r2SCAN predicts that Nd2Re3B6 (C2/c) has a K_0 of 225 GPa.
r2SCAN gives monoclinic IrSiTe (P21/c, no. 14) a K_0 of 144 GPa.
r2SCAN gives tetragonal Y2HfAg intermetallic (P4/mmm, no. 123) a K_0 of 68 GPa.
r2SCAN predicts that BaCuF6 (P-1) has a K_0 of 46 GPa.
r2SCAN gives tetragonal MgAu6Sn intermetallic (P4/mmm, no. 123) a K_0 of 117 GPa.
r2SCAN gives tetragonal Ho2Au2Sn intermetallic (P42/mnm, no. 136) a K_0 of 90 GPa.
r2SCAN gives tetragonal Y5AgAu4 intermetallic (P4/mmm, no. 123) a K_0 of 89 GPa.
r2SCAN gives orthorhombic SrIrSn2 intermetallic (Cmcm, no. 63) a K_0 of 66 GPa.